DFT results

compound, space group, case, method, average outward breathing displacement of the defect's nearest neighbours [angstrom], largest host-atom relaxation distance [angstrom]
In4Al3As6Sb, "Cm, monoclinic", "neutral vacant arsenic site (Va_As) (site 3 of 6), supercell of 42 atoms", r²SCAN, -0.356, 0.404
Ca2La3Sn3, "P63/mcm, hexagonal", "neutral vacant tin site (Va_Sn), supercell of 32 atoms", r²SCAN, 0.041, 0.164